DFT results

[r2SCAN] Na6Sr4TaSbO12 (F222, #22): theoretical density = 4.95 g/cm^3, decomposition energy ΔEd (compound minus competing phases) = 13 meV/atom, E_coh per atom = 4.86 eV atom⁻¹
[r2SCAN] Tb6Pt4Sn3 (I4/mcm, #140): theoretical density = 11.03 g/cm^3, electronic DOS g(EF) = 0.66 per eV per atom